{"compound": "InS", "space_group": "C2/m", "system": "free-standing 2D crystal, 3L", "method": "HSE06@PBE", "electron affinity (EA) [eV]": 3.69}
{"compound": "Hg2K", "system": "thin film exposing the (110) face, ~9 Å thick, outermost Hg replaced by Au", "method": "PBEsol", "mean nearest-neighbor separation [angstrom]": 2.989, "vertical distance between the top and bottom atoms [angstrom]": 7.076, "first-neighbor distance from a substitutional site to the film's host atoms [angstrom]": 2.764}